1. 3C-GaP, Sb replacing Ga (Sb<sub>Ga</sub>), net spin 1 μB at charge +1 and 0 μB at charge 0: HISS (remark: such values missed their lab check) photoluminescence linewidth at 0 K for recombination of a conduction-band electron with the defect in charge state +1 0.12 eV, full width at half maximum of the emission band at 0 K for hole capture at charge 0 0.17 eV
2. reactant complex of the gas-phase abstraction Rh(MeCp)(chd) + Br → Rh(cyclo[C(CH2)CHCHCHCH])(chd) + HBr, doublet; chd: 1,3-cyclohexadiene: ωB97X-D3(BJ) d(C–H) for the bond broken by the reaction 1.10 Å, MBO(C–H) for the bond broken during the reaction 0.95, bromine–hydrogen distance for the bond that the reaction forms 3.05 Å, Br-H MBO (bond formed on reaction) 0.00
3. the gas-phase protolysis Ru(NH2)2F3 + NH3 → Ru(NH2)3F2 + HF: ωB97M-V//ωB97X-D3(BJ) (remark: this method missed its lab check on transition metals' reaction enthalpies) reaction enthalpy ΔH<sub>r</sub> (298 K) -1.2 kJ/mol, free enthalpy of reaction Δ<sub>r</sub>G at 100 °C and 1 bar -2.9 kJ/mol, free enthalpy of reaction Δ<sub>r</sub>G at 200 °C and 1 bar -3.4 kJ/mol, free enthalpy of reaction Δ<sub>r</sub>G at 300 °C and 1 bar -4.1 kJ/mol, free enthalpy of reaction Δ<sub>r</sub>G at 400 °C and 1 bar -5.0 kJ/mol
4. pristine Ag(111), ordered monolayer of the sulfonic acid C18H38O3S (R-SO3H → RSO3* + ½ H2, R = octadecyl), 3.47 molecules per nm², 1 per cell: rev-vdW-DF2 (remark: not checked against measurements) SAM formation energy per molecule vs the unfunctionalized surface and gas-phase precursor (negative if exothermic) -2.22 eV, monolayer formation energy per unit area from the uncoated surface and the gas (negative if favourable) -7.7 eV/nm², work function of the surface without the monolayer 4.81 eV
5. layered hexagonal (held flat) Al0.75Sc0.25N with C on 2.08% of the anion sites and O on 2.08% of the anion sites, stress-free, one quasi-random Al36Sc12CN46O cell: r2SCAN+rVV10 volume per cation 21.26 Å³, c/a ratio 1.262
6. InSb (F-43m) with Be on 1.56% of the In sites (2.3×10²⁰ cm⁻³), periodic array of neutral dopants, at the undoped r2SCAN+rVV10 lattice, no spin-orbit coupling: r2SCAN (remark: not checked against measurements) Fermi energy below the valence band edge for jellium doping of the pure host to the same hole density 0.127 eV
7. ZrO<sub>2</sub>:(Ge,Sn) in the polar Pca2₁ phase, on 6.25% and 6.25% of cation sites respectively, stress-free, one quasi-random Zr28Ge2Sn2O64 cell, single domain, axis 1 the long one and 3 along the polarization as counted from fluorite: LDA (remark: not checked against measurements; uncertain, as one strain is very soft) d33 piezoelectric coefficient -4.0 pm/V, d31 piezoelectric coefficient -4.7 pm/V, d32 piezoelectric coefficient -3.3 pm/V, d15 piezoelectric coefficient -4.6 pm/V, d24 piezoelectric coefficient 12.8 pm/V
8. cluster of 3 Mg atoms on the clean rutile TiO<sub>2</sub>(110) surface, unreacted with the surface: PBEsol (remark: the same calculation in r2SCAN+rVV10 missed its lab check; the program warned about an electronic state; depends on the slab's thickness) E<sub>upright</sub>/heaped − E<sub>flat</sub> 0.91 eV
9. AlN(10-10) surface passivated with one fluorine atom on every top-layer aluminum and one hydrogen atom on every top-layer nitrogen, etch step *Al + *NH2 + HF(g) → *Al-F + NH3(g) (HF turning NH2 into NH3; once the site has reacted with 1 HF), 0.93 nm² cell: r2SCAN+rVV10 (remark: the saddle covers only a later part of the step) Al-F distance at the transition state (a bond that the reaction forms) 2.86 Å, N-H distance at the transition state (a bond that the reaction forms) 1.42 Å, scissile F–H bond length in the transition structure 1.05 Å, N-Al bond length at the saddle point, shorter of two broken bonds 1.87 Å, N-Al distance at the TS (longer of the two bonds cleaved) 3.76 Å
10. rutile SnO<sub>2</sub>, Cd replacing Sn (Cd<sub>Sn</sub>), charge +1, spin 3/2, about C1 symmetry, nucleus: Sn with 6 O at 1.99 to 2.11 Å, 2.11 Å from the atom with the most spin: r2SCAN on HSE06 geometries (remark: the isotropic part lacks core polarization) isotropic ¹¹⁹Sn hyperfine coupling constant A<sub>iso</sub> 62.7 MHz, anisotropic ¹¹⁹Sn hyperfine coupling constant b (A∥ = a + 2b) 1.55 MHz
11. baddeleyite (ZrO<sub>2</sub>), N replacing O next to Cl replacing O (N<sub>O</sub>–Cl<sub>O</sub>), charge -1, spin 1/2, on the O site with 4 Zr at a mean 2.21 Å and the O site with 3 Zr at a mean 2.09 Å, about C1 symmetry, nucleus: Zr with 7 O at 2.06 to 2.28 Å, 3.11 Å from the atom with the most spin: r2SCAN on HSE06 geometries net spin within the atom's Voronoi cell 0.172 electrons
12. a rearranged form of hydroxylated hexagonal La2O3(0001), with OH, after adsorbing 6.7 HCl per nm², 1.20 nm² cell: r2SCAN+rVV10 (remark: a rebuilt layer, which a real surface needn't reach) vacuum potential energy step change from the unmodified surface, relative to the deep-slab potential 2.05 eV
13. gas-phase ion-pair formation e⁻ + Sn(iPr)(NMe2) → Sn(iPr)⁻ + NMe2⁺ (rearranged) + e⁻: r2SCAN-D4//ωB97X-D3(BJ) (remark: not checked against measurements) thermodynamic energy threshold E<sub>thr</sub> at 0 K 7.38 eV
14. zinc blende SiGe in F-43m, interstitial H atom next to Sn replacing Ge (H<sub>i</sub>–Sn<sub>Ge</sub>), an ordered alloy, charge 0, spin 1/2, about C3v symmetry, nucleus: Si with 4 Ge at 2.40 to 2.41 Å and 1 H at 2.53 Å, 5.93 Å from the atom with the most spin, mean of 3 alike: PBEsol on HSE06 geometries (remark: this charge is never the stable one; sensitive to the k-mesh; the isotropic part lacks core polarization) ²⁹Si a<sub>iso</sub> -1.87 MHz, b(²⁹Si) (A∥ = a + 2b) -3.04 MHz
15. slab model of the orthorhombic Pca21 ZrO<sub>2</sub> (001) surface (free-standing, 6 cation layers), polar axis c, 1×2 cell, with 2 × (OH⁻ added on the positive face and H⁺ added on the negative face), doped with 1 Y for Zr and 1 interstitial H per 53 Å² cell, dopants in the outermost cation layer at the polarization's positive face: one-shot HSE06 on r2SCAN+rVV10 orbitals and geometries (remark: not checked against measurements; includes a lasting rearrangement of the host; sensitive to the arrangement of H; the k-mesh can miss a band edge) surface ionization energy at the positive end of the polarization 7.00 eV, ionization potential of the negatively polarized surface 6.58 eV, electron affinity of the positive polar surface 1.72 eV, electron affinity (negative polarization face) 1.30 eV, calculated band gap (counting any surface states) 5.28 eV
16. 4H-SiC in P63mc, Be on Si's site next to P on C's site, 4H polytype, charge -1, on the Si site with 4 C at 1.89 to 1.90 Å and the C site with 4 Si at 1.89 Å, atom: Si with 3 C at 1.86 to 1.87 Å and 1 P at 2.14 Å, 2.1 Å from the defect: r2SCAN ΔSCF (remark: such values missed their lab check; the frozen core may make Si's shifts 10 to 20% too large) Si 2p core-level shift relative to the same site in the perfect crystal -0.54 eV, Si 2p binding energy minus its site-averaged value in the defect-free lattice -0.52 eV, initial-state contribution to the Si 2p core-level shift relative to the same site in the perfect crystal -0.44 eV, final-state contribution to the Si 2p core-level shift relative to the same site in the perfect crystal -0.10 eV